DFT results

compound; method; result
nearest-neighbor C_Se–C_Se pair on opposite sides of a free-standing 2H-WSe₂ monolayer; hybrid DFT (HSE06); "thermodynamically stable charge state with the Fermi level at mid-gap -1 e; upper end of the range of stable charges 0.00 e; stable charge state, min. -2 e"
F adatom at the S surface of suspended single-layer Janus 2H-WSSe; dielectric-dependent range-separated hybrid r2SCAN; "thermodynamically stable charge state with the Fermi level at mid-gap 0.00 e; upper end of the range of stable charges 1 e; stable charge state, min. -1 e"
Nb_W+Cl_S complex, two substituents on neighbouring sites, in isolated free-standing monolayer 2H-WS₂; hybrid DFT (HSE06); "thermodynamically stable charge state with the Fermi level at mid-gap 0.00 e; exclusively stable charge state 0.00 e"
free-standing puckered GeSe ML with Al at one Ge site; dielectric-dependent range-separated hybrid r2SCAN; "thermodynamically stable charge state with the Fermi level at mid-gap 0.00 e; upper end of the range of stable charges 1 e; stable charge state, min. -1 e"
CH at the S site of a free-standing CdI2-type (1T) PtS₂ monolayer; dielectric-dependent range-separated hybrid r2SCAN; "thermodynamically stable charge state with the Fermi level at mid-gap -1 e; upper end of the range of stable charges 1 e; stable charge state, min. -1 e"
interstitial W inside the layer in free-standing monolayer WSi2N4; r2SCAN+rVV10; thermodynamically stable charge state with the Fermi level at mid-gap 0.00 e
F on Sb's site in free-standing monolayer antimonene (buckled honeycomb); r2SCAN+rVV10; thermodynamically stable charge state with the Fermi level at mid-gap 0.00 e
chromium substituting for molybdenum in a free-standing 2H Janus MoSSe single layer; dielectric-dependent range-separated hybrid r2SCAN; "thermodynamically stable charge state with the Fermi level at mid-gap 0.00 e; upper end of the range of stable charges 1 e; stable charge state, min. -1 e"
OH₂-for-S substitution in a suspended 2H-MoS₂ monolayer; rev-vdW-DF2; thermodynamically stable charge state with the Fermi level at mid-gap 0.00 e
vacancy of Pt beside an adatom of H in free-standing monolayer 1T-PtSe2; hybrid DFT (HSE06); "thermodynamically stable charge state with the Fermi level at mid-gap 0.00 e; upper end of the range of stable charges 1 e; stable charge state, min. -1 e"
C on Te's site beside a vacancy of Te across the layer in free-standing monolayer 2H-MoTe₂; r2SCAN+rVV10; thermodynamically stable charge state with the Fermi level at mid-gap 0.00 e
CH on S's site in free-standing monolayer GaS; dielectric-dependent range-separated hybrid r2SCAN; "thermodynamically stable charge state with the Fermi level at mid-gap -1 e; upper end of the range of stable charges 1 e; stable charge state, min. -1 e"
Ag_ad on free-standing ML InSe; dielectric-dependent range-separated hybrid r2SCAN; "thermodynamically stable charge state with the Fermi level at mid-gap 1 e; upper end of the range of stable charges 1 e; stable charge state, min. -1 e"
In adatom on freestanding monolayer 1T-SnSe₂; hybrid DFT (HSE06); "thermodynamically stable charge state with the Fermi level at mid-gap 1 e; upper end of the range of stable charges 1 e; stable charge state, min. 0.00 e"
free-standing puckered GeS ML with Si at one Ge site; rev-vdW-DF2; thermodynamically stable charge state with the Fermi level at mid-gap 0.00 e